[r²SCAN] Hf2Si2SbSe (space group P4/nmm): bulk elastic modulus = 120 GPa
[r2SCANh] cubic silver orthophosphate: total magnetic moment per atom = 0.00 μ_B/atom
[r2SCAN+rVV10] yttrium oxysulfate(110) (space group C2/c): surface formation energy = 1.13 J/m^2
[r2SCANh] Mg15NiSn16P32 (space group P-4): enthalpy of formation = -0.39 eV per atom
[r²SCAN] GdTi4C2O4 (space group Cmc21): average volume per atom = 10.7 Å^3/atom
[r²SCAN] LaY3N4 (space group P4/nmm): computed band gap E_g = 0.37 eV
[r2SCAN+U] Ni3Ga2GeO8 (space group P2_13): average volume per atom = 10.1 Å^3/atom
[r²SCAN] Rh7PdZn6Te (space group P4mm): total magnetic moment per atom = 0.00 μ_B/atom
[r2SCAN+rVV10] Zr15Ag2Hg2Sb(121) (space group P4_2/m): surface formation energy = 2.07 J/m^2
[r²SCAN] Ti7C6N (space group C2/m): ΔE_H* (r2SCAN) = -0.37 eV
[r²SCAN] Y2NiBi2(01-18) (space group R3m) (remark: on the second side of (01−18), next to Ni and Y): energy of dissociatively adsorbed H2 with adjacent fragments, using the r²SCAN functional = -0.91 eV
[r2SCAN, from the Fermi surface] iron monoaluminide (space group P4/mmm): average Drude plasma frequency = 4.73 eV
[evGW0 from r2SCAN] Sr4SiTeSe (space group I2_12_12_1): E_g^dir (evGW₀) = 1.74 eV
[r²SCAN] Mg4ZrN4 (space group P2/c): enthalpy of formation = -0.95 eV per atom
[r2SCAN+rVV10] NaCaMgZrCo3Si3 (space group P4/nmm): enthalpy of formation = -0.52 eV per atom
[r2SCAN+rVV10] luzonite Cu3AsS4(110): surface formation energy = 0.54 J/m^2
[HSE] Lu2Ti2O5Se2 (space group Cmmm): computed smallest valence-to-conduction band separation at the same k-point = 1.41 eV
[r2SCAN+rVV10] Cs2Ba3Au18 (space group R-3m): computed band gap E_g = 0.00 eV
[r2SCAN+rVV10] V4S7 (space group C2/m) (remark: the magnetic order is undecided): max. atomic moment = 1.77 Bohr magnetons, J_s = 0.40 T, modulus of the electron spin polarization P(E_F) = 93 %, energy by which FM order is favored over the best competing order = 0.0 meV per magnetic atom
[r2SCAN+rVV10] ZnIn2GeN4 (space group I-42m): enthalpy of formation = -0.23 eV per atom
[r²SCAN] Nb6O (space group P-1), (-111) surface: work function = 3.46 eV
[r²SCAN] CaCe4N6 (space group C2/m), interstitial He atom: He binding energy (one added atom) = -0.35 eV, relaxation volume of one He interstitial = 2.1 Å3, change in total magnetization of the cell upon insertion of one He atom = 0.00 Bohr magnetons
[r²SCAN] GdScS3 (space group Pnma): density = 4.59 g cm⁻³, E_compound − E_competing phases = -3 meV per atom, cohesive energy E_c = 5.67 eV per atom
[r²SCAN] HfTiW2C4 (space group P-3m1) (remark: with spin-orbit coupling): E_compound − E_competing phases = 34 meV per atom
[r²SCAN] Li2PrNdTe4 (space group P2/m): average volume per atom = 31.3 Å^3/atom
[r²SCAN] CsV3O6 (space group P2_1/m): enthalpy of formation = -2.55 eV per atom
[r²SCAN] Co24Ni5 (space group I-43m): total magnetic moment per atom = 1.62 μ_B/atom
[r²SCAN] K6Ir2O9 (space group Pmmn), neutral O monovacancy: change in net spin moment caused by a single vacancy = 0.00 Bohr magnetons
[r²SCAN] Th3Si2 (space group P4/mbm): shear modulus = 52 GPa, elastic modulus (E) = 132 GPa
[HSE] Ca2TiGeO6 (space group P2_1/c): computed smallest valence-to-conduction band separation at the same k-point = 4.87 eV, computed band gap including spin-orbit coupling = 4.82 eV
[r²SCAN] BiAl2S4 (space group P4/nnc): enthalpy of formation = -1.03 eV per atom
[r²SCAN] Y2Ir6Be (space group Fm-3m): shear modulus = 95 GPa, elastic modulus (E) = 249 GPa